First-principles data

Calculations on the Ni-Rh-Ir compound Ni₂RhIr₂ in Cmcm, orthorhombic with DFT (r2SCAN) yield an average interband ε2 from 800 to 2500 nm of 86.0, a spectrally averaged (700–1350 nm) volume-normalised absorption of a small nanosphere in water of 2.3 μm² per μm³ and a spectrally averaged (400–700 nm) volume-normalised absorption of a small nanosphere in water of 8.5 μm² per μm³.
With hybrid DFT (HSE06), we obtain for YSi₃O in P-3m1, trigonal a theoretical energy band gap of 1.14 eV.
With r2SCAN+rVV10, we obtain for the (013) facet of magnesium antimonide MgSb₂ in Immm, orthorhombic a surface formation energy of 0.52 J/m².
Calculations on the (211) surface of pyrochlore Y2Ge2O7 in Fd-3m with DFT (r2SCAN) yield an E_vac − E_VBM of 6.10 eV.